Computed values

Q: What does PET-OMAD-S (machine-learned potential) give for CdTlNaSe<sub>2</sub> in No. 12?
A: The Voigt–Reuss–Hill shear modulus is 11.76 GPa, the aggregate Young's modulus Y (VRH) is 30.68 GPa, the Hill-averaged Poisson ratio is 0.304, the aggregate compressional wave velocity V<sub>P</sub> is 2.634 km/s, the transverse sound velocity v<sub>t</sub> of the polycrystalline aggregate is 1.398 km/s and the Debye temperature from elastic constants is 154.2 K.

Q: What does SevenNet-l3i5 (machine-learned potential) give for Mo<sub>3</sub>TiCN<sub>3</sub> in No. 221?
A: The Voigt–Reuss–Hill shear modulus is 39.80 GPa, the aggregate Young's modulus Y (VRH) is 113.5 GPa, the elastic modulus C<sub>11</sub> is 482.2 GPa, the elastic modulus C<sub>12</sub> is 140.3 GPa, the elastic modulus C<sub>44</sub> is 5.02 GPa and the Hill-averaged Poisson ratio is 0.426.

Q: What does PBEsol give for NiNbB in No. 189?
A: The Voigt–Reuss–Hill shear modulus is 138.6 GPa, the aggregate Young's modulus Y (VRH) is 355.6 GPa, the elastic modulus C<sub>11</sub> is 424.7 GPa, the elastic modulus C<sub>12</sub> is 182.3 GPa, the elastic modulus C<sub>13</sub> is 206.5 GPa and the elastic modulus C<sub>33</sub> is 414.9 GPa.

Q: What does SevenNet-0 (machine-learned potential) give for Pd<sub>2</sub>InTlF<sub>6</sub> in No. 225?
A: The Voigt–Reuss–Hill shear modulus is 9.65 GPa, the aggregate Young's modulus Y (VRH) is 27.56 GPa, the maximum zone-centre vibrational frequency of the computational cell is 266.8 cm-1, the ΔE<sub>mix</sub> vs. Pm-3m TlPdF<sub>3</sub> and Pm-3m InPdF<sub>3</sub> is -4.527 meV per atom, the Hill-averaged Poisson ratio is 0.428 and the aggregate compressional wave velocity V<sub>P</sub> is 3.394 km/s.

Q: What does PET-MAD-S 1.6 (machine-learned potential) give for YAsO3 in R3m?
A: The Voigt–Reuss–Hill shear modulus is 22.04 GPa, the aggregate Young's modulus Y (VRH) is 60.21 GPa, the elastic modulus C<sub>11</sub> is 146.5 GPa, the elastic modulus C<sub>12</sub> is 95.18 GPa, the elastic modulus C<sub>13</sub> is 51.51 GPa and the elastic modulus C<sub>33</sub> is 69.04 GPa.

Q: What does rigid-ion Morse (force field) give for ZrGeO<sub>4</sub> in No. 141?
A: The Voigt–Reuss–Hill shear modulus is 73.31 GPa, the aggregate Young's modulus Y (VRH) is 199.1 GPa, the elastic modulus C<sub>11</sub> is 426.7 GPa, the elastic modulus C<sub>12</sub> is 164.9 GPa, the elastic modulus C<sub>13</sub> is 132.4 GPa and the elastic modulus C<sub>33</sub> is 394.0 GPa.

Task: estimate the PET-OMAD-S (machine-learned potential) result for Cd2Zn4S3Se3 in P3m1.
Answer: Voigt–Reuss–Hill shear modulus 24.47 GPa, aggregate Young's modulus Y (VRH) 64.90 GPa, elastic modulus C<sub>11</sub> 92.75 GPa, elastic modulus C<sub>12</sub> 46.51 GPa, elastic modulus C<sub>13</sub> 40.44 GPa and elastic modulus C<sub>33</sub> 121.2 GPa

Task: estimate the PET-MAD-S 1.6+D3(BJ) (machine-learned potential) result for BiAg<sub>5</sub>Ba<sub>2</sub>S<sub>6</sub> in No. 12.
Answer: Voigt–Reuss–Hill shear modulus 20.88 GPa, aggregate Young's modulus Y (VRH) 55.68 GPa, Hill-averaged Poisson ratio 0.333, aggregate compressional wave velocity V<sub>P</sub> 3.667 km/s, transverse sound velocity v<sub>t</sub> of the polycrystalline aggregate 1.834 km/s and Debye temperature from elastic constants 214.7 K

Task: estimate the MACE-MPA-0 (machine-learned potential) result for HfNb<sub>3</sub>Ta<sub>2</sub>C<sub>6</sub> in No. 156.
Answer: Voigt–Reuss–Hill shear modulus 198.0 GPa, aggregate Young's modulus Y (VRH) 497.5 GPa, elastic modulus C<sub>11</sub> 589.2 GPa, elastic modulus C<sub>12</sub> 196.3 GPa, elastic modulus C<sub>13</sub> 228.4 GPa and elastic modulus C<sub>33</sub> 573.8 GPa

Task: estimate the PBEsol result for BiAgRb<sub>2</sub> in No. 63.
Answer: Voigt–Reuss–Hill shear modulus 6.88 GPa, aggregate Young's modulus Y (VRH) 17.97 GPa, Hill-averaged Poisson ratio 0.307, aggregate compressional wave velocity V<sub>P</sub> 2.158 km/s and transverse sound velocity v<sub>t</sub> of the polycrystalline aggregate 1.140 km/s

Q: What does PBEsol give for ordered Cd<sub>0.5</sub>Hg<sub>0.5</sub>S in No. 122?
A: The Voigt–Reuss–Hill shear modulus is 16.71 GPa, the aggregate Young's modulus Y (VRH) is 45.92 GPa, the elastic modulus C<sub>11</sub> is 72.89 GPa, the elastic modulus C<sub>12</sub> is 54.77 GPa and the elastic modulus C<sub>13</sub> is 55.02 GPa.

Task: estimate the PET-MAD-S 1.6 (machine-learned potential) result for Zn<sub>2</sub>Sc<sub>3</sub>Ge in No. 164.
Answer: Voigt–Reuss–Hill shear modulus 36.97 GPa, aggregate Young's modulus Y (VRH) 95.58 GPa, elastic modulus C<sub>11</sub> 143.8 GPa, elastic modulus C<sub>12</sub> 55.74 GPa, elastic modulus C<sub>13</sub> 42.09 GPa and elastic modulus C<sub>33</sub> 127.3 GPa

Q: What does MACE-MPA-0 (machine-learned potential) give for Al<sub>2</sub>NiMo in No. 225?
A: The Voigt–Reuss–Hill shear modulus is 59.70 GPa, the aggregate Young's modulus Y (VRH) is 160.2 GPa, the elastic modulus C<sub>11</sub> is 221.5 GPa, the elastic modulus C<sub>12</sub> is 141.7 GPa, the elastic modulus C<sub>44</sub> is 78.20 GPa and the Hill-averaged Poisson ratio is 0.341.

Task: estimate the PBEsol result for cooperite (PtS).
Answer: Voigt–Reuss–Hill shear modulus 33.84 GPa, aggregate Young's modulus Y (VRH) 94.40 GPa, elastic modulus C<sub>11</sub> 211.0 GPa, elastic modulus C<sub>12</sub> 66.23 GPa, elastic modulus C<sub>13</sub> 139.9 GPa and elastic modulus C<sub>33</sub> 327.1 GPa

Task: estimate the SevenNet-0 (machine-learned potential) result for TaSiC2 in R3m.
Answer: Voigt–Reuss–Hill shear modulus 69.99 GPa, aggregate Young's modulus Y (VRH) 187.7 GPa, elastic modulus C<sub>11</sub> 311.1 GPa, elastic modulus C<sub>12</sub> 135.1 GPa, elastic modulus C<sub>13</sub> 147.7 GPa and elastic modulus C<sub>33</sub> 282.7 GPa

Task: estimate the PET-OMat-S (machine-learned potential) result for CdAg<sub>2</sub>SiSe<sub>2</sub>S<sub>2</sub> in No. 7.
Answer: Voigt–Reuss–Hill shear modulus 15.43 GPa, aggregate Young's modulus Y (VRH) 42.02 GPa, maximum zone-centre vibrational frequency of the computational cell 478.8 cm-1, ΔE<sub>mix</sub> vs. Pmn21 Ag<sub>2</sub>CdSiS<sub>4</sub> and Pmn21 Ag<sub>2</sub>CdSiSe<sub>4</sub> 1.364 meV per atom, Hill-averaged Poisson ratio 0.362 and aggregate compressional wave velocity V<sub>P</sub> 3.820 km/s